Computed values

Within scalar-relativistic r2SCAN, an isolated pair of neutral H and Cu atoms (lowest electronic state found) is found to have a highest occupied molecular orbital energy at a separation of 0.6 Å of -6.23 eV, a highest occupied molecular orbital energy at a separation of 0.7 Å of -6.18 eV, a highest occupied molecular orbital energy at a separation of 0.8 Å of -6.10 eV, a highest occupied molecular orbital energy at a separation of 0.9 Å of -6.00 eV, a highest occupied molecular orbital energy at a separation of 1 Å of -5.89 eV and a highest occupied molecular orbital energy at a separation of 1.1 Å of -5.78 eV.